When Sn2Si3C2Ge3 (Cm) is calculated with PET-OMat-S (machine-learned potential) (remark: without LO-TO splitting), the top optical phonon is 704 cm⁻¹. We ran PET-OMat-S (machine-learned potential) on CoNiCu (P3m1) (remark: without LO-TO splitting) and found that its top optical phonon is 267 cm⁻¹. When SnSiO4 (C2221) is calculated with SevenNet-l3i5+D3(BJ) (machine-learned potential) (remark: without LO-TO splitting), the top optical phonon is 982 cm⁻¹. We ran PET-MAD-S 1.6 (machine-learned potential) on NbTa2CN2 (Amm2) (remark: without LO-TO splitting) and found that its top optical phonon is 741 cm⁻¹. When MoGeSi (I4mm) is calculated with GGA-PBEsol (remark: without LO-TO splitting), the top optical phonon is 365 cm⁻¹. We ran GGA-PBE on CdMnSe2 (cadmium manganese selenide) (R3m) (remark: without LO-TO splitting) and found that its top optical phonon is 205 cm⁻¹. When ordered GeSe0.5Te0.5 (Cm) is calculated with GGA-PBEsol (remark: without LO-TO splitting), the top optical phonon is 182 cm⁻¹. When YSc5N6 (yttrium scandium nitride) (Cmmm) is calculated with PET-MAD-S 1.6 (machine-learned potential) (remark: without LO-TO splitting), the top optical phonon is 592 cm⁻¹.